{"formula": "amorphous In-Ga-Zn oxide (In:Ga:Zn = 4:1:1)", "case": "O atom (bonded to 3 In; 3.61 Å from the defect) at an O vacancy holding one H (charge +1; as H on metal; the missing O was bonded to 2 In and 1 Ga; nearest metals In at 2.0 Å, In at 2.2 Å, Ga at 2.9 Å, In at 3.3 Å and In at 3.9 Å)", "xc": "r²SCAN", "remark": "not checked against measurements; a learned potential made the glass; includes a lasting rearrangement of the glass; without the cell's charged background, about 0.2 eV higher per unit of positive charge; with the core hole its sign may differ", "initial-state ΔBE(O 1s) vs. the O mean in the defect-free film [eV]": -0.56, "initial-state oxygen 1s core-electron binding energy minus that of the same atom without the defect [eV]": -0.08}
{"formula": "cubic InP", "sg": "F4̄3m, no. 216", "case": "intrinsic stacking fault on (111), ε∥ = −2% (biaxial, in-plane, tension positive)", "xc": "PBEsol on r2SCAN geometries", "electron potential-energy step across the fault, towards the cation face [eV]": 0.009}